compound  space group  case  functional  remark  result
tetragonal In4Sn(101)  P4/nbm  film 9.2 angstroms in thickness  SG4  -  electronic density of states near the Fermi level (within about 0.2 eV) 0.415 states/eV per atom
tetragonal TiTaWAl  P4mm  -  optB88-vdW  -  electronic density of states near the Fermi level (within about 0.2 eV) 0.568 states/eV per atom; Fermi-surface average of vF 2.908 10⁵ m/s
tetragonal ScAuAg(110)  P4/mmm  film 5.0 angstroms in thickness  HSE12s  -  electronic density of states near the Fermi level (within about 0.2 eV) 0.662 states/eV per atom
Fe5As  Cmmm  (010) surface, 11.8 Å film  DFT-HSE06  -  electronic density of states near the Fermi level (within about 0.2 eV) 0.358 states/eV per atom; spin polarization near EF -15.78 %; maximum local spin moment 3.208 Bohr magnetons
Cr2Rh2C  -  slab model of the (10-11) surface, approximately 9 Å thick, indexed in the unit cell of the ordered structure  DFT-PBEsol  -  electronic density of states near the Fermi level (within about 0.2 eV) 1.004 states/eV per atom; spin polarization near EF 9.25 %; maximum local spin moment 1.200 Bohr magnetons
monoclinic Ti2V3C4(001)  C2/m  film 6.3 angstroms in thickness  vdW-DF3-opt1  -  electronic density of states near the Fermi level (within about 0.2 eV) 0.770 states/eV per atom
Ba2AuCu  -  slab model of the (11-20) surface, around 9 Å in thickness  DFT-PBEsol  -  electronic density of states near the Fermi level (within about 0.2 eV) 0.706 states/eV per atom
NbPd8  I4/mmm  (100) surface, 8.2 Å film  DFT-HSE06  -  electronic density of states near the Fermi level (within about 0.2 eV) 0.588 states/eV per atom
tetragonal IrPtNi3Al5(110)  P4mm  film 4.1 angstroms in thickness  DFT-PBEsol  -  electronic density of states near the Fermi level (within about 0.2 eV) 0.593 states/eV per atom
Hf2MnRh  -  slab model of the (110) surface, t ≈ 9 Å, outermost Mn atoms replaced with Fe  DFT-HSE06  -  electronic density of states near the Fermi level (within about 0.2 eV) 0.302 states/eV per atom; spin polarization near EF -4.64 %; maximum local spin moment 2.165 Bohr magnetons
ZrMn2B2  I4/mmm  (100) surface, 11.8 Å film  HISS  -  electronic density of states near the Fermi level (within about 0.2 eV) 0.332 states/eV per atom; spin polarization near EF 15.60 %; maximum local spin moment 4.088 Bohr magnetons
HfWTi2O8  -  (100) film, about 10 Å thick ({100} on the underlying tetragonal axes), with S for the outermost O  DFT-PBEsol  -  electronic density of states near the Fermi level (within about 0.2 eV) 0.349 states/eV per atom; spin polarization near EF 41.43 %; maximum local spin moment 0.683 Bohr magnetons
hexagonal Y6Ga2Al(10-10)  P-62m  film 20.2 angstroms in thickness  r2SCAN+SOC  -  electronic density of states near the Fermi level (within about 0.2 eV) 1.203 states/eV per atom
Ca2Zn3Al  P63/mmc  (10-10) surface, 4.8 Å film  DFT-PBEsol  doubtful  electronic density of states near the Fermi level (within about 0.2 eV) 0.767 states/eV per atom
Sr4Ca3  I4/mmm  (110) surface, 9.7 Å film  DFT-HSE06  -  electronic density of states near the Fermi level (within about 0.2 eV) 1.246 states/eV per atom
monoclinic InAlPSb(010)  P21/m  film 9.9 angstroms in thickness  DFT-r2SCAN  -  electronic density of states near the Fermi level (within about 0.2 eV) 0.297 states/eV per atom
orthorhombic NbRhPt3(001)  Cmcm  film 3.9 angstroms in thickness  DFT-PBEsol  -  electronic density of states near the Fermi level (within about 0.2 eV) 0.934 states/eV per atom
trigonal In2GaP2As(11-20)  P-3m1  film 9.5 angstroms in thickness  DFT-HSE06  -  electronic density of states near the Fermi level (within about 0.2 eV) 0.228 states/eV per atom
tetragonal TiTa2NbC4(100)  I-4m2  film 11.0 angstroms in thickness  r2SCAN+SOC  -  electronic density of states near the Fermi level (within about 0.2 eV) 0.403 states/eV per atom
tetragonal MgScNi(110)  P4/mmm  film 4.5 angstroms in thickness  DFT (LDA)  -  electronic density of states near the Fermi level (within about 0.2 eV) 0.817 states/eV per atom
trigonal Ca2IrZn6(0001)  P-3m1  film 11.9 angstroms in thickness  DFT-r2SCAN  doubtful  electronic density of states near the Fermi level (within about 0.2 eV) 0.437 states/eV per atom
tetragonal TiRu2Pt2Al3(110)  P4mm  film 4.4 angstroms in thickness  DFT-r2SCAN  -  electronic density of states near the Fermi level (within about 0.2 eV) 0.637 states/eV per atom
U2Fe2Sn  P4/mbm  (100) surface, 10.8 Å film  DFT-HSE06  -  electronic density of states near the Fermi level (within about 0.2 eV) 0.715 states/eV per atom
tetragonal PdCo2Ge2(100)  P4/mbm  film 10.2 angstroms in thickness  DFT-r2SCAN  doubtful  electronic density of states near the Fermi level (within about 0.2 eV) 0.553 states/eV per atom; spin polarization near EF -8.05 %; maximum local spin moment 1.760 Bohr magnetons